With DFT-PBEsol, we obtain for Y3CoTe (P21/m) an electronic density of states near the Fermi level (within about 0.2 eV) of 0.815 states/eV per atom. With DFT (r2SCAN), we obtain for tetragonal Ta5 W2 (I4/mmm) an electronic density of states near the Fermi level (within about 0.2 eV) of 0.914 states/eV per atom. With DFT (LDA), we obtain for tetragonal Ga4 Mo1 Ta1 V1 (I-4m2) (remark: doubtful: the average over energy may be far from the value at the Fermi level itself, and can even change the other way) an electronic density of states near the Fermi level (within about 0.2 eV) of 0.670 states/eV per atom. With DFT-PBEsol, we obtain for tetragonal Cu1 Ni4 Pt4 (I4/mmm) (biaxially strained by -3% in the (110) plane) an electronic density of states near the Fermi level (within about 0.2 eV) of 1.602 states/eV per atom, a spin polarization near EF of -50.22 %, a maximum site-projected spin moment of 0.614 μ_B, a ΔE vs. the undeformed cell of 20.09 meV atom⁻¹ and an avg. in-plane stress (+ = tension) of -8.967 GPa.